(11-20) Co1 Ni2 Sr1 surface [R-3m, no. 166], 4.0 Å thick film by DFT (LDA) → γ_surf 2.00 J m-2
(11-20) As2 Cs4 Zn1 surface [R-3m, no. 166], 15.4 Å thick film by r2SCAN+SOC (remark: doubtful: it includes the strain energy of another functional's geometry) → γ_surf 0.24 J m-2